When Ta5Ti [P-6m2] is calculated with PET-OMat-S (machine-learned potential) (remark: doubtful: the cell and its end members may not have kept one structure), the mixing energy relative to Ti and Ta in the P6/mmm structure is -2.140 meV per atom.